1. Ti₂InN MAX phase, (10-10)-oriented surface, 10.6 Å film: DFT-LDA work function φ 3.53 eV
2. iridium nickel selenide IrNiSe₄ in No. 12, two-dimensional structure, 2 layers: rVV10 work function φ 5.43 eV
3. RhCu in I41/amd, (101) surface, 9.9 Å film: GGA-PBEsol work function φ 4.95 eV
4. Sc4PdGa3 in P4/mmm, (110) surface, 4.7 Å film: HSE12 (remark: doubtful: the k-mesh, or the interpolation on it, may be too coarse) work function φ 3.89 eV